* InGaAlBAs2N2 [P1]: DFT (PBEsol) (remark: doubtful: the cell and its end members may not have kept one structure) mixing enthalpy with respect to I-4 InGaAlBAs4 and I-4 InGaAlBN4 119.7 meV per atom